Task: estimate the PBEsol result for the V-Mo-Co compound V<sub>2</sub>MoCo (Fm-3m, no. 225).
Answer: average DOS within approximately ±0.4 eV of the Fermi level 1.069 states/eV per atom, spin polarization ratio near the Fermi energy 23.67 % and largest on-site spin moment 0.708 μ_B

Q: What does PBEsol give for a Vac<sub>Si</sub><sup>0</sup> center in ytterbium nickel silicide YbNi<sub>2</sub>Si<sub>2</sub> (I4/mmm, no. 139) (25-atom cell) (remark: doubtful: the average over energy may be far from the value at the Fermi level itself, and can even change the other way)?
A: The average DOS within approximately ±0.4 eV of the Fermi level is 2.643 states/eV per atom.

Task: estimate the HSE06 result for an Al<sub>Zn</sub> center in Ta-Ni-Zn compound TaNi<sub>6</sub>Zn (P-6m2, no. 187) (1 in 6).
Answer: average DOS within approximately ±0.4 eV of the Fermi level 0.325 states/eV per atom

Task: estimate the optB86b-vdW result for a Rh<sub>W</sub><sup>0</sup> center in W-Rh compound WRh<sub>5</sub> (P-62m, no. 189) (36-atom cell).
Answer: average DOS within approximately ±0.4 eV of the Fermi level 1.129 states/eV per atom

Task: estimate the HSE06+D3(BJ) result for PtTa2S6 (C2/m).
Answer: average DOS within approximately ±0.4 eV of the Fermi level 0.055 states/eV per atom

Q: What does WC give for the Ti-Cu-Al compound TiCu<sub>2</sub>Al (Fm-3m, no. 225)?
A: The average DOS within approximately ±0.4 eV of the Fermi level is 0.448 states/eV per atom.

Q: What does HSE06 give for a Ca<sub>Ba</sub> center (18-fold site) in barium iridium germanide Ba<sub>3</sub>Ir<sub>4</sub>Ge<sub>16</sub> (Fmmm, no. 69) (1 in 6)?
A: The average DOS within approximately ±0.4 eV of the Fermi level is 0.347 states/eV per atom.

Task: estimate the PBEsol result for an In<sub>Al</sub> center in Mg-Pt-Al compound Mg<sub>4</sub>Pt<sub>5</sub>Al (P4/mmm, no. 123) (1 in 4).
Answer: average DOS within approximately ±0.4 eV of the Fermi level 0.246 states/eV per atom

Task: estimate the LDA result for W<sub>2</sub>V<sub>2</sub>S<sub>7</sub>Se (P1, no. 1).
Answer: average DOS within approximately ±0.4 eV of the Fermi level 0.408 states/eV per atom, spin polarization ratio near the Fermi energy -8.48 % and largest on-site spin moment 0.514 μ_B

Q: What does r2SCAN give for a Pd<sub>Ir</sub> center (13-fold site) in iridium silicide Ir<sub>3</sub>Si (I4/mcm, no. 140) (1 in 24)?
A: The average DOS within approximately ±0.4 eV of the Fermi level is 0.543 states/eV per atom.

Task: estimate the PBEsol result for a Ca<sub>Ba</sub> center (next to 6 Au and 12 Pt) in Ba-Pt-Au compound Ba<sub>2</sub>Pt<sub>5</sub>Au<sub>5</sub> (Pmmm, no. 47) (1 in 4).
Answer: average DOS within approximately ±0.4 eV of the Fermi level 0.481 states/eV per atom

Q: What does PBEsol give for a Rh<sub>Zn</sub><sup>0</sup> center in Mo-Rh-Zn compound MoRh<sub>2</sub>Zn (P4/mmm, no. 123) (32-atom cell)?
A: The average DOS within approximately ±0.4 eV of the Fermi level is 0.710 states/eV per atom.

Task: estimate the PBEsol result for an Ag<sub>Ti</sub> center in Ti-Cr compound TiCr<sub>2</sub> (Fd-3m, no. 227) (1 in 8).
Answer: average DOS within approximately ±0.4 eV of the Fermi level 0.887 states/eV per atom

Q: What does HISS give for the La-Zn-In compound La<sub>3</sub>ZnIn<sub>2</sub> (P-3m1, no. 164)?
A: The average DOS within approximately ±0.4 eV of the Fermi level is 0.608 states/eV per atom.

Task: estimate the HSE12s result for a Pt<sub>Ga</sub><sup>0</sup> center in strontium platinum gallium germanide Sr<sub>3</sub>PtGa<sub>3</sub>Ge<sub>2</sub> (P31m, no. 157) (27-atom cell).
Answer: average DOS within approximately ±0.4 eV of the Fermi level 0.371 states/eV per atom

Q: What does vdW-DF3-opt2 give for a neutral Mg-on-Y antisite in Mg3Y3IrAgCu (P3) (27-atom cell)?
A: The average DOS within approximately ±0.4 eV of the Fermi level is 0.706 states/eV per atom.